Computed values

[r²SCAN+rVV10] B6Se (Pmna): formation energy = -0.19 eV atom⁻¹
[r²SCAN] CuNb9 (R-3m): formation energy = 0.07 eV atom⁻¹
[r²SCAN+rVV10] HgPtF6 (R-3): magnetization M = 0.00 μ_B/atom
[PBEsol+DMFT at 600 K with a fixed double counting] PdCoO4 (P2/m), double counting: fixed, kelvin: 600: magnetic-ion contribution to the states at the poorer edge of the DMFT gap (0 if there is no gap or a wide band sets it) = 0.0 %